Compound, Space group, Functional, Permittivity at 633 nm (ε1), Permittivity at 633 nm (ε2)
Ga₇InSr₂, "P4̄m2, #115", r2SCAN, 1.5, 28
Zn₂AuCu, "I4̄m2, #119", r2SCAN, -17, 20
ZnPtPd, "Pm, #6", r2SCAN, -10, 19
Ti4P3, I-43d, r2SCAN, -4.6, 16
Zn₄Rh₅Nb, "P4/mmm, #123", r2SCAN, 1.2, 20
antiperovskite AlHo₃C, -, r2SCAN, 13, 15
GaIr₂MgBa₂, "Ibam, #72", r2SCAN, 2.5, 19
Ir₂MgSi, "Fm3̄m, #225", r2SCAN, 3.2, 16
PtPd₂Ba₄, "I4̄2d, #122", r2SCAN, -0.19, 10
VTiZr₂, "Fm3̄m, #225", r2SCAN, 1.8, 16
Zn₈ZrSc₂, "Immm, #71", r2SCAN, 0.95, 22
ZrFeCoSi2, I-4m2, r2SCAN, 1.8, 15